compound & symmetry & case & theory & result \\
\hline
Ag2 Sr1 Te2 & P-3m1 & - & r²SCANh & calculated smallest direct gap 1.884 eV \\
Ag4 Ge2 S1 Te5 & Cm & - & r²SCAN & mean distance from S to its nearest neighbour 2.336 Å; mean distance from Te to its nearest neighbour 2.580 Å \\
BeZn2Te3 & P3m1 & at 1 GPa & GGA-PBEsol & lowest optical phonon at the zone centre (negative if imaginary) 35.52 cm⁻¹ \\
Cu1 Nb1 Rh2 & P4/mmm & - & GGA-PBEsol & elastic constant C13 206.2 GPa; elastic constant C33 354.0 GPa; elastic constant C44 133.5 GPa; Drude plasma energy (mean over directions) 3.743 eV; Drude plasma energy (in the basal plane) 3.866 eV; Drude plasma energy (along c) 3.484 eV \\
ordered Si0.5Sn0.5 & P6_3mc & biaxially strained by -1.5% in the (0001) plane & HSE & lattice constant a 4.182 Å; lattice constant c 20.95 Å; density 4.609 g/cm³; mean distance to the nearest neighbour 2.575 Å; shortest distance from Sn to its first shell of neighbours 2.574 Å; longest distance from Sn to its first shell of neighbours 2.607 Å \\
NaH4WNS4 & I-4 & - & optPBE-vdW & electron effective mass 0.91 m_e \\
Cd2 Mg2 S1 Se3 & P1 & - & PET-MAD-S 1.6 (machine-learned potential) & bulk modulus 47 GPa \\
ordered Mg0.25Hg0.75Se & P-43m & - & GGA-PBEsol & shear modulus (Hill average) 13.99 GPa; Young's modulus (Hill average) 38.39 GPa; highest zone-centre vibration of the computed cell 268.1 cm⁻¹; energy of mixing from MgSe and HgSe in the F-43m structure 13.00 meV/atom; Poisson's ratio (Hill average) 0.372; longitudinal speed of sound in a polycrystal 3.151 km/s \\
Ba2Mg2P2O & I4/mmm & - & PBE0 & calculated smallest direct gap 1.814 eV \\
Bi1 Nb1 O6 Pb2 & R3 & lattice parameters set to Sn2BiNbO6 values & TASK & calculated smallest direct gap 3.476 eV \\
Ag1 Pt3 & Pmmm & - & r²SCAN+rVV10 & density of states within about 0.2 eV of the Fermi level 1.167 states/eV per atom; mean Fermi velocity 3.317 10⁵ m/s \\
Cd1 Na1 S4 Sn1 Tl1 & I-4 & - & HSE & calculated smallest direct gap 3.442 eV \\